Computed values

At the HSE06 level, a substitutional S impurity at the O site in ZnO (charge +1, spin 1/2, about C1 symmetry, nucleus: Zn with 3 O at 1.93 to 1.94 Å and 1 S at 2.28 Å, 2.28 Å from the atom with the most spin, the higher in isotropic coupling's size of 2 such) (remark: this charge is never the stable one; not fully relaxed; probably depends on the cell's size; sensitive to the k-mesh) shows a zinc-67 nuclear quadrupole coupling constant (NQCC) of 27.1 MHz, a ηQ of 0.29, a Voronoi spin population of the atom of 0.032 electrons, an integrated s spin density inside the atomic PAW sphere of -0.006 electrons, a local p-channel spin population (PAW-sphere projection) of 0.006 electrons and a d-orbital spin population in the atom's PAW sphere of 0.029 electrons.